a collision-limit estimate on r2SCAN-D4//PBE0-D3(BJ) predicts that the gas-phase reaction TiCl3(OiPr) → TiCl2(OiPr) + Cl (remark: not checked against measurements) has a log10 k∞ (s⁻¹), upper bound, 200 °C of -28.8, a log10 k∞ (s⁻¹), upper bound, 300 °C of -20.8 and a log10 k∞ (s⁻¹), upper bound, 400 °C of -15.1. CCSD(T)//ωB97X-D3(BJ) gives gaseous Si(iPr)Cl3 (name: trichloro(isopropyl)silane) (remark: not checked against measurements) an IE_v of 10.87 eV, an adiabatic ionization energy (AIE) of 9.85 eV and a negative-ion vertical detachment energy of 2.39 eV. B3LYP-D4/C-PCM gives TS1 for cleavage of the Si–N bond of Si(OH)3–N(SiH3)2 (silicon nitride cluster model) by aqueous H2SO4 (3 further explicit waters, etchant at 1 mol/L, its parts already together, associative path; at this point: Si-O forms and H transfer) a Si–N_LG distance (LG: leaving group) of 1.864 angstrom, an imag. freq. (abs. value) of 81 cm-1, a r(Si–O, forming) of 2.245 angstrom and an angle between the forming bond and the leaving-group bond of 177 deg. vdW-DF2 predicts that XeF2 adsorbed on the clean W(110) surface (coverage 0.88 per nm², reacted: split into Xe (on W) and 2 × F (on W), 2 Xe-F bonds opened) (remark: the same calculation in r2SCAN+rVV10 missed its lab check) has a reactive chemisorption energy, gas-phase reference (negative = exothermic) of -6.58 eV. ωB97M-V//ωB97X-D3(BJ) predicts that the gas-phase dissociation SnCl2(NEtMe)⁻ → SnCl2⁻ + NEtMe (remark: not checked against measurements) has a 0 K dissociation energy of 2.52 eV. DFT-r2SCAN gives S_O–Sn_Si in α-quartz SiO2 (charge 0, atom: Sn with 3 O at 1.92 to 1.94 Å and 1 S at 2.31 Å, part of the defect) a ground-state q_Bader(Sn) of 2.28 e. a mean-field microkinetic model on r2SCAN+rVV10//rev-vdW-DF2 (worse than guessing on published processes) predicts that thermal ALD of Ru on Ru(0001) using sequential pulses of Ru(TMM)(CO)3, O2 and NH3 (doses: 10 Pa for 2 s then 100 Pa for 10 s then 100 Pa for 10 s, with 5 s purges, tmm: trimethylenemethane) (remark: this model missed its lab check; the model has no sink for the precursor's carbon, so any that stays limits growth; no growth of Ru, with solid C favoured; that may be false, as this functional puts deposition too far uphill) has a net Ru growth per cycle at 100 °C of 0.00 atoms/nm². DD-r2SCAN gives P on Si's site next to P on Si's site in β-Si3N4 (P63/m) (in its lowest form at each charge) (remark: not checked against measurements) a relaxation volume in charge state 0 of -1.6 Å³, a formation energy sensitivity to equibiaxial tensile strain in the (001) plane for the defect with charge 0, ∂E_form/∂ε of -91 meV/%, a dE_f/dε for uniaxial stress ∥ [100] (ε > 0 in tension, q = 0, min. over orientations) of -58 meV/% and a strain sensitivity of the defect formation energy under [100] uniaxial tensile stress, signed maximum over orientations (q = 0) of 17 meV/%. HSE06 on r2SCAN geometries gives a Ga atom (neighbours O at 1.85, 1.87, 1.87 and 1.91 Å; H at 2.02 Å; nearest metal Ga at 3.07 Å; 2.02 Å from the defect) at interstitial H (charge 0; as H on metal; nearest metals Ga at 2.0 Å, Ga at 2.4 Å, Ga at 2.9 Å, Ga at 3.0 Å and Ga at 3.0 Å) in a-Ga-Zn-O (cation ratio Ga:Zn = 5:1) (remark: a learned potential made the glass; this form is never the stable one in HSE06) a s-orbital spin population in the atom's PAW sphere of -0.003 electrons, a p-orbital spin population in the atom's PAW sphere of 0.006 electrons and a l = 2 spin population in the atom's PAW augmentation sphere of 0.017 electrons. ωB97X-D3(BJ) gives the transition state of the gas-phase reaction C6H5NH2 + Si(OH)3(Si(OH)3) → SiH(OH)3 + Si(OH)3(NHC6H5) (singlet path; second reactant: a molecular model of an oxygen vacancy, which is an Si-Si bond; surface modeled: silica) a length of the developing silicon–nitrogen bond of 1.89 angstrom and a Mayer bond order of the forming Si-N bond of 0.73. PBE0-D3(BJ) gives the gas-phase reaction Zn(OH) → Zn + OH (remark: not checked against measurements) a bond dissociation enthalpy at 298 K of 178.6 kJ/mol and a ΔrS(298 K, 1 bar) of 93 J/(mol K). r2SCAN+rVV10 gives an inhibitor layer of acetone (bound by acetone → C3H5O* + ½ H2) on bare Mo(110) (1.54 nm² cell) (remark: this method missed its lab check on layers' densities and losses) a differential adsorption reaction energy per molecule, 3.9 → 4.6 molecules/nm² (negative = exothermic) of -0.57 eV and a differential adsorption reaction energy per molecule, 4.6 → 5.2 molecules/nm² (negative = exothermic) of 0.08 eV. DLPNO-CCSD(T)/CBS//B3LYP-D4 plus ωB97M-V/SMD solvation gives the aq. reaction producing HCl + SiF(OSiH3)3 from HF + SiCl(OSiH3)3 (un-ionized molecules at 1 M in pure water, without explicit solvation) (remark: checked against only a few measurements; the continuum hydrates HF too weakly) a ΔG at 25 °C of -42.4 kJ/mol. harmonic transition-state theory on r2SCAN+rVV10//rev-vdW-DF2 predicts that the formation of Al(N(CH3)2)2Br* and TiBr3* from Al(N(CH3)2)2* and TiBr4* on the Al termination of Al3Ti(110) (remark: the same calculation in rev-vdW-DF2 missed its lab check on barriers; may include the slab's own magnetism; the program warned about an electronic state) has a log10 of the forward reaction rate per site in s⁻¹ at unit coverages and 200 °C of 7.4, a log10 of the forward reaction rate per site in s⁻¹ at unit coverages and 300 °C of 8.3, a log10 of the forward reaction rate per site in s⁻¹ at unit coverages and 400 °C of 8.9 and a common logarithm of the rate constant of the back reaction in s⁻¹ per site, at 300 °C and unit coverages of 7.0. DFT-HSE06 gives C_Si–H_i in 4H-SiC (4H polytype, charge 0, spin 1/2, on the hexagonal site of Si, about Cs symmetry, nucleus: C with 3 C at 1.57 Å and 1 H at 1.65 Å, part of the defect and with the most spin) a ¹³C hyperfine tensor eigenvalue with the smallest absolute value of 41.8 MHz, a principal ¹³C hyperfine coupling constant of intermediate magnitude of 41.9 MHz, a ¹³C hyperfine tensor eigenvalue with the largest absolute value of 226 MHz and a core polarisation term of the ¹³C isotropic HFCC of -74.2 MHz. DFT-r2SCAN gives an H atom (of a hydroxyl; nearest O at 1.003 and 1.70 Å; its O has Ga at 1.88 Å (which has 4 O), Zn at 1.98 Å (4 O), Zn at 2.24 Å (5 O)) at interstitial H (charge +1; as a hydroxyl; nearest metals Ga at 2.4 Å, Zn at 2.5 Å, Zn at 2.5 Å, Zn at 2.6 Å and Zn at 2.8 Å) in a-Ga-Zn-O (cation ratio Ga:Zn = 1:2) (remark: such values missed their lab check, which had only other elements; a learned potential made the glass; includes a lasting rearrangement of the glass) a ²H C_Q of 0.187 MHz and an asymmetry parameter η of the electric field gradient tensor of 0.07. DFT-PBEsol gives silicon atoms randomly occupying rhodium lattice sites in Rh (Fm-3m) (2.9 defects per 100 lattice sites) a minimum Si–Si nearest-neighbor distance of 2.89 angstrom, a shortest Si–Rh distance of 2.49 angstrom and a minimum Rh–Rh nearest-neighbor distance of 2.58 angstrom. HSE06 on r2SCAN geometries gives an O atom (bonded to 2 In and 2 Zn at 1.94 to 2.07 Å) in amorphous In-Ga-Zn oxide (In:Ga:Zn = 1:1:2) (defect-free, quenched sample 4) (remark: such values missed their lab check; a learned potential made the glass) an electric quadrupole coupling constant C_Q of the O-17 nucleus of -1.65 MHz. CCSD(T)//ωB97X-D3(BJ) gives the gas-phase dissociation TeH(SiMe3) → TeH + SiMe3 (remark: not checked against measurements) a dissociation energy at 0 K of 2.89 eV. BEEF-vdW on rescaled rev-vdW-DF2 geometries predicts that Cu in place of one Al atom 2.7 Å below the Al-terminated γ-TiAl(110) surface (indices of the four-atom cell) (remark: the same calculation in rev-vdW-DF2 missed its lab check on pure metals) has a Cu-for-Al substitution energy vs. solid copper and aluminum of 0.69 eV and an impurity segregation energy, E(this site) − E(same site type 5.5 Å deep) of -0.05 eV. r2SCAN+rVV10 predicts that HfO2 (polar orthorhombic Pca2₁) doped with Al on 12.5% of the cation sublattice and charge-balanced by vacancies on 3.12% of O sites (cell and ions relaxed to zero stress, single Hf28Al4O62 SQS cell) (remark: a more distorted form of the stress-free polar phase is lower) has an Al effective coordination number of 5.0, a mean bond length of aluminum atoms of 1.887 angstrom, a Hf effective coordination number of 6.3, a mean bond length of hafnium atoms of 2.113 angstrom, an O effective coordination number of 3.1 and a mean bond length of oxygen atoms of 2.078 angstrom. r2SCAN+rVV10 gives the reaction SiH3* + H* → SiH2* + H2(g) (elimination from an adsorbed fragment; the group's H leaves with the other site's H, and its Si atom bonds to that site) at neighbouring atoms of two dimers in one row (Ge-SiH3 and Ge-H) on 2×1-reconstructed Si(001), otherwise H-terminated (in-plane supercell area 2.36 nm²) a R(H-H) in the transition-state geometry, new bond of 0.77 angstrom, a d(Si–Ge) at the TS (bond formed) of 4.72 angstrom, a d(Si–H) at the TS (bond cleaved) of 2.50 angstrom, a d(Ge–H) at the TS (bond cleaved) of 2.53 angstrom and a lower bound on the imaginary mode frequency at the first-order saddle point of 258 cm-1. HISS + transition-state theory with r2SCAN prefactors predicts that an O vacancy in amorphous InGaZnO4 of low density (5.24 g/cm³) (168-atom sample no. 1) (remark: a learned potential made the glass; not checked against measurements; corrected for the glass's own relaxation) has an activation energy of the defect's diffusivity at charge +2, 100 to 400 °C of 1.55 eV and a log10 of the frequency factor D0 for diffusion in cm²/s, charge +2, 100–400 °C of -1.8. DFT-HSE06 gives the point defect Hf_Al in α-Al2O3 (R-3c) (energetically preferred configuration in each charge state) (remark: not checked against measurements) a change in charged-state formation energy at EF = VBM, q = -1, hydrostatic ΔV/V = -1.5% of 411 meV, a change in charged-state formation energy at EF = VBM, q = -1, hydrostatic ΔV/V = +1.5% of -408 meV, a ΔE_form (-2% biaxial strain, (001) plane, q = -1, EF at VBM) of 1018 meV, a ΔE_form (+2% biaxial strain, (001) plane, q = -1, EF at VBM) of -1200 meV, a ΔEf (q = -1, EF = E_VBM) at -1% strain under uniaxial stress along [100] of 173 meV and a ΔEf (q = -1, EF = E_VBM) at +1% strain under uniaxial stress along [100] of -216 meV. PBEsol + dilute-defect thermodynamics gives the point defect Hf_Si in HfSi (Pnma) (remark: not checked against measurements) an effective formation energy at 300 °C in the stoichiometric crystal of 5.10 eV, an effective defect formation energy E_f,eff from the local Arrhenius slope of concentration at 300 °C, off-stoichiometric with 0.2 at.% excess Hf of 0.41 eV and an effective defect formation energy E_f,eff from the local Arrhenius slope of concentration at 300 °C, off-stoichiometric with 0.2 at.% excess Si of 8.11 eV. HSE06 on r2SCAN geometries gives a Zn atom (bonded to 4 O at 1.91 to 2.08 Å) in a-In-Zn-O (cation ratio In:Zn = 2:1) (defect-free, melt-quenched sample 2) (remark: such values missed their lab check; a learned potential made the glass; the sign means little, as η is near 1) a ⁶⁷Zn quadrupolar coupling constant C_Q of -16.0 MHz. r2SCAN-D4//PBE0-D3(BJ) gives the gas-phase reaction PdMe2(cod) → PdMe2 + cod (cod: 1,5-cyclooctadiene) (remark: not checked against measurements) a bond dissociation enthalpy at 298 K of 178.8 kJ/mol. ωB97M(2)//PBE0-D3(BJ) predicts that the gas-phase reaction BCl2I → BClI + Cl (remark: not checked against measurements) has a bond dissociation enthalpy at 298 K of 491.0 kJ/mol. PBE0-D3(BJ) gives gaseous [HfPh4]2 a closest Hf-C separation between the central atom and its ligands of 2.212 angstrom, a maximum centre–ligand Hf–C bond distance of 2.498 angstrom, an intrinsic atomic orbital (IAO) charge of the central Hf atom of 1.34 e, a Bader partial charge on the Hf centre of 2.31 e and a M···M distance (M = central atom) of 3.339 angstrom. r2SCAN+rVV10 gives a T-phase (P42/nmc) ZrO2 (100) film with 8 layers of metal ions and vacuum on both sides (Miller indices refer to a 3.6 × 3.6 × 5.2 Å cell, 3 O per 37 Å² cell on each surface replaced by 2 F each) (remark: not checked against measurements; it may have no barrier to the lower form; only metastable) a bond length averaged over cation layer 7 counting inward from the surface with the higher vacuum level E_vac of 2.157 angstrom and a bond length averaged over cation layer 8 counting inward from the surface with the higher vacuum level E_vac of 2.063 angstrom. scalar-relativistic ωB97M-V predicts that the Cu + Re system (two neutral atoms in free space) (lowest-lying state found, measured from the free-atom dissociation limit) (remark: not checked against measurements) has a pair potential V(r) at r = 0.8 Å of 421.6 eV and a pair potential V(r) at r = 0.9 Å of 248.2 eV. DFT-HSE06 predicts that Ru on In's site in bixbyite In2O3 (Ia-3) (on the 8a site with 6 O neighbours at a mean 2.18 Å) has a lowest stable charge state of 0.00 e.